{"formula": "monoclinic Sn3TiS7Se", "sg": "Cm, #8", "case": "Bi-on-Sn substitution (next to 6 S), on 1 of 6 sublattice sites", "xc": "DFT (r2SCAN)", "substitution energy [eV]": 1.2}
{"formula": "tetragonal Bi2Pt", "sg": "I4/mmm, #139", "xc": "MACE-MPA-0 (machine-learned potential)", "arithmetic mean of the Voigt and Reuss shear moduli [GPa]": 8.54, "Hill-averaged Young's modulus [GPa]": 24.02, "C11 [GPa]": 79.60, "C12 [GPa]": 56.65, "C13 [GPa]": 26.40, "C33 [GPa]": 42.66}
{"formula": "trigonal Ni3MgCa2H9", "sg": "P-3m1, #164", "xc": "SCAN", "density of states within about 0.4 eV of the Fermi energy [states/eV per atom]": 0.141, "E_mix (ref. CaNiH3 and MgNiH3, both R-3m) [meV atom⁻¹]": 4.641}
{"formula": "monoclinic Be2CaAsP", "sg": "C2/m, #12", "xc": "DFT (PBE)", "bulk modulus B0 [GPa]": 76}